DFT results

With SevenNet-0 (machine-learned potential), we obtain for Sr<sub>2</sub>LuBiO<sub>6</sub> (strontium lutetium bismuth oxide) (C2/m, monoclinic) a bulk modulus of 116 GPa.
With r2SCAN, we obtain for AgCu<sub>2</sub>Al intermetallic (P4/mmm, tetragonal) a bulk modulus of 134 GPa.
With PBEsol, we obtain for BaSrS2O8 (R-3) a bulk modulus of 48 GPa.
Calculations on TiPdB (P-3m1) with MACE-MPA-0 (machine-learned potential) yield a bulk modulus of 114 GPa.